Calculated properties

| crystal | case | method | remark | mixing energy relative to isostructural HfSn₂Se₆ and HfSn₂Te₆ sheets [meV atom⁻¹] |
|---|---|---|---|---|
| Hf1 Se3 Sn2 Te3 | two-dimensional crystal | r2SCAN | doubtful: it includes the strain energy of another functional's geometry | 3.638 |